First-principles data

(110) CuHf$_3$ surface [P4/mmm], d$_{slab}$ = 6.6 Å
functional: r²SCAN
E$_{vac}$ − E$_F$: 3.94 eV

ZnSn$_2$Mg$_3$O$_6$ [Pm], neutral O vacancy (next to 4 Mg), 24-atom simulation cell
functional: GW (G0W0@PBE)
theoretical maximum bandgap in the neighbourhood of the Fermi energy: 1.714 eV
theoretical HOMO-LUMO energy gap ΔE$_{HL}$: 1.714 eV

TaCs₂Br₆ [No. 164]
functional: r2SCAN+SOC
N(E) within ~0.2 eV of E$_F$: 0.954 states/eV per atom

Sn$_3$In$_3$Se$_8$ [R$\bar{3}$m]
functional: GGA-PBEsol
N(E) within ~0.4 eV of E$_F$: 0.403 states/eV per atom